Formula, Space group, Case, Functional, Remark, Energy relative to the Pmn21 order [meV/atom]
orthorhombic HfZrSi2, #26, -, PET-OMAD-S (machine-learned potential), -, 1.556
orthorhombic Sn2SSe, #26, -, PET-OMat-S (machine-learned potential), doubtful: it includes the strain energy of another functional's geometry, -0.057
Ge2SSe, P21/m, -, rev-vdW-DF2, -, -0.339
GaAlAs2, Cm, P3m1 order, PET-MAD-S 1.6 (machine-learned potential), -, -0.771